PET-OMat-S (machine-learned potential) run on TaNbN (space group P-3m1), Zr substituting for Nb, 1 in 8 finished: substitution energy E_sub = -0.8 eV
HSE06 hybrid DFT run on orthorhombic Nb5Ge3 (space group #69), Be dopant on a Ge site (10-fold site), 1 in 12 (remark: doubtful: it includes the strain energy of another functional's geometry) finished: substitution energy E_sub = 1.4 eV
SevenNet-0 (machine-learned potential) run on tetragonal TaMoN (space group #129), La dopant on a Ta site, 1 in 8 finished: substitution energy E_sub = 1.3 eV
HSE06 hybrid DFT run on cubic TiIr7 (space group #225), Rh dopant on an Ir site (next to 10 Ir and 2 Ti), 1 in 28 finished: substitution energy E_sub = -0.1 eV
r2SCAN meta-GGA run on monoclinic cesium tetrafluoroantimonate(III) (CsSbF4) (space group #5), Cl dopant on a F site (1-fold site), 1 in 16 finished: substitution energy E_sub = 2.0 eV
r2SCAN meta-GGA run on trigonal W2TiSiC4 (space group #156), Ge dopant on a C site (next to 4 W), 1 in 16 finished: substitution energy E_sub = 1.9 eV
r²SCAN+SOC run on monoclinic Cu2HgGeSe2Te2 (space group #5), As dopant on a Te site, 1 in 8 (remark: doubtful: it includes the strain energy of another functional's geometry) finished: substitution energy E_sub = 0.4 eV
MACE-MPA-0 (machine-learned potential) run on rhombohedral TiTa3RuCo7 (space group #160), Pd dopant on a Ru site, 1 in 4 finished: substitution energy E_sub = 0.1 eV
DFT-LDA run on rhombohedral Tl3TeO3F3 (space group #146), Cd dopant on a Tl site (next to 3 F and 3 O), 1 in 9 (remark: doubtful: it includes the strain energy of another functional's geometry) finished: substitution energy E_sub = -0.1 eV
r2SCAN meta-GGA run on rhombohedral KAgF6 (space group #166), Au dopant on an Ag site, 1 in 4 finished: substitution energy E_sub = -1.4 eV
r²SCAN+SOC run on orthorhombic Ba2AgZn3 (space group #69), Au dopant on an Ag site, 1 in 4 (remark: doubtful: it includes the strain energy of another functional's geometry) finished: substitution energy E_sub = -1.0 eV
SCAN+rVV10 run on BaSc2ZrO6 (space group Pmn21), La substituting for Ba, 1 in 4 (remark: doubtful: it includes the strain energy of another functional's geometry) finished: substitution energy E_sub = 0.2 eV